solid Mo(C5H5)(CF3)(CO)3 (CF3 has SMILES F[C-](F)F), molecular crystal, space group P1, 1 formula unit per primitive cell by PBE0-D4//rev-vdW-DF2 (remark: the same calculation in rev-vdW-DF2 missed its lab check on differences between like compounds) -> E_sub (no ZPE or thermal corrections) 87.3 kJ mol⁻¹, ΔH_sub(298 K) 82.4 kJ mol⁻¹, change in D4 dispersion energy on sublimation (static, gas minus crystal) 79.5 kJ mol⁻¹
sublimation 2 Sn(Me)3(OH)(s) → Sn2C6H20O2(g), chain structure, space group P21, an ordered model of a disordered crystal by r²SCAN+rVV10//rev-vdW-DF2 (remark: the same calculation in rev-vdW-DF2 missed its lab check on differences between like compounds) -> E_sub (no ZPE or thermal corrections) 177.6 kJ mol⁻¹, ΔH_sub(298 K) 169.6 kJ mol⁻¹
solid Cu(C8H14NO)2 (C8H14NO has SMILES CC([O-])=CC(C)=NC(C)C), molecular crystal, space group C2/c, 2 formula units per primitive cell by r²SCAN+rVV10//rev-vdW-DF2 (remark: the same calculation in rev-vdW-DF2 missed its lab check on differences between like compounds) -> E_sub (no ZPE or thermal corrections) 129.5 kJ mol⁻¹, ΔH_sub(298 K) 125.6 kJ mol⁻¹
solid Ga(C8H19N2)Cl2 (C8H19N2 has SMILES CN(C)CC[N-]C(C)(C)C), molecular crystal, space group P21, 2 formula units per primitive cell, hypothetical packing copied from the Al analogue by rev-vdW-DF2 (remark: this method missed its lab check on differences between like compounds; this functional's sublimation energies depend on the pseudopotentials) -> E_sub (no ZPE or thermal corrections) 117.6 kJ mol⁻¹, ΔH_sub(298 K) estimated as ΔE_static − 2RT 112.7 kJ mol⁻¹, negative of the intermolecular contribution to the lattice energy (−U_inter) 122.4 kJ mol⁻¹, energy change upon gas-phase geometry optimization of a molecule extracted from the crystal -4.7 kJ mol⁻¹
solid Zn(C8H14NO2)2 (C8H14NO2 has SMILES CCCN=C(C)C=C([O-])OC), molecular crystal, sp. gr. P-1, Z(primitive) = 2 by r²SCAN-D4//rev-vdW-DF2 (remark: the same calculation in rev-vdW-DF2 missed its lab check on differences between like compounds) -> E_sub (no ZPE or thermal corrections) 134.9 kJ mol⁻¹, ΔH_sub(298 K) 131.2 kJ mol⁻¹, change in D4 dispersion energy on sublimation (static, gas minus crystal) 85.4 kJ mol⁻¹
solid C8H24GeN4O4 (SMILES CN(C)[O][Ge]([O]N(C)C)([O]N(C)C)[O]N(C)C), molecular crystal, sp. gr. P-1, Z(primitive) = 2 by rev-vdW-DF2 (remark: this method missed its lab check on differences between like compounds; this functional's sublimation energies depend on the pseudopotentials) -> E_sub (no ZPE or thermal corrections) 112.0 kJ mol⁻¹, ΔH_sub(298 K) estimated as ΔE_static − 2RT 107.0 kJ mol⁻¹, negative of the intermolecular contribution to the lattice energy (−U_inter) 125.4 kJ mol⁻¹, energy change upon gas-phase geometry optimization of a molecule extracted from the crystal -13.4 kJ mol⁻¹
solid Ga(C11H22N3Si2)(Me)2 (C11H22N3Si2 has SMILES C[Si](C)(C)[N-]c1cccc(N[Si](C)(C)C)n1), molecular crystal, space group P21/c, 4 formula units per primitive cell, hypothetical packing copied from the Al analogue by r²SCAN+rVV10//rev-vdW-DF2 (remark: the same calculation in rev-vdW-DF2 missed its lab check on differences between like compounds) -> E_sub (no ZPE or thermal corrections) 118.8 kJ mol⁻¹, ΔH_sub(298 K) estimated as ΔE_static − 2RT 113.8 kJ mol⁻¹
solid Ni(C13H14) (C13H14 has SMILES c1c[cH-]c(CCCc2ccc[cH-]2)c1), molecular crystal, sp. gr. P21/c, Z(primitive) = 4 by PBE0-D4//rev-vdW-DF2 (remark: the same calculation in rev-vdW-DF2 missed its lab check on differences between like compounds) -> E_sub (no ZPE or thermal corrections) 87.5 kJ mol⁻¹, ΔH_sub(298 K) estimated as ΔE_static − 2RT 82.5 kJ mol⁻¹, change in D4 dispersion energy on sublimation (static, gas minus crystal) 90.9 kJ mol⁻¹
solid Ti(C14H24N)(C7H7) (C14H24N has SMILES Cc1c(C(C)(C)C)[n-]c(C(C)(C)C)c1C, C7H7 has SMILES C1=CC=C[CH-]C=C1), molecular crystal, space group P212121, 4 formula units per primitive cell, hypothetical packing copied from the Zr analogue by r²SCAN-D4//rev-vdW-DF2 (remark: the same calculation in rev-vdW-DF2 missed its lab check on differences between like compounds) -> E_sub (no ZPE or thermal corrections) 107.7 kJ mol⁻¹, ΔH_sub(298 K) estimated as ΔE_static − 2RT 102.7 kJ mol⁻¹, change in D4 dispersion energy on sublimation (static, gas minus crystal) 75.4 kJ mol⁻¹
C18H40Cl2N2Si4(cr), molecular crystal, sp. gr. P21/c, Z(primitive) = 2 by PBE0-D4//rev-vdW-DF2 (remark: the same calculation in rev-vdW-DF2 missed its lab check on differences between like compounds) -> E_sub (no ZPE or thermal corrections) 115.7 kJ mol⁻¹, ΔH_sub(298 K) estimated as ΔE_static − 2RT 110.7 kJ mol⁻¹, change in D4 dispersion energy on sublimation (static, gas minus crystal) 133.7 kJ mol⁻¹
the sublimation 1/2 Ga2(C5H10N)2H4(s) → GaC5H12N(g) (C5H10N has SMILES C1CC[N-]CC1), molecular crystal, space group P21/c, 2 formula units per primitive cell by r²SCAN-D4//rev-vdW-DF2 (remark: the same calculation in rev-vdW-DF2 missed its lab check on differences between like compounds) -> E_sub (no ZPE or thermal corrections) 149.7 kJ mol⁻¹, ΔH_sub(298 K) 143.7 kJ mol⁻¹
solid C8H18Si2 (SMILES C[Si](C)(C)C#C[Si](C)(C)C), molecular crystal, sp. gr. P21/c, Z(primitive) = 2 by rev-vdW-DF2 (remark: this method missed its lab check on differences between like compounds; this functional's sublimation energies depend on the pseudopotentials) -> E_sub (no ZPE or thermal corrections) 82.6 kJ mol⁻¹, ΔH_sub(298 K) 76.6 kJ mol⁻¹, negative of the intermolecular contribution to the lattice energy (−U_inter) 84.1 kJ mol⁻¹, energy change upon gas-phase geometry optimization of a molecule extracted from the crystal -1.6 kJ mol⁻¹